Calculated properties

With HSE06, we obtain for W on Hf's site next to a vacancy of O in monoclinic HfO2 (P21/c) (remark: some electrons of W_Hf–v_O(-3) may be the host's own) a net spin moment (charge -3) of 1 μB. Calculations on Y on Ti's site next to Y on Ti's site in anatase TiO2 (I41/amd) with HSE06 (remark: the host may rearrange around Y_Ti–Y_Ti(+2)) yield a net spin moment (charge +2) of 2 μB.